First-principles data

Compound  Symmetry  Case  Theory  Remark  Highest Γ-point phonon frequency [cm^-1]
In4AlGaN6  Pm  -1% uniaxial strain along [100]  HSE  without LO-TO splitting  694
Fe6AlGaSi4  I4/mmm  +1.5% uniaxial strain along [001]  r²SCAN  without LO-TO splitting  442
KRb3Pd2H4  Amm2  -  MACE-MPA-0 (machine-learned potential)  without LO-TO splitting  1688
ZnIn2SeS3  Cm  -  r²SCAN  without LO-TO splitting  331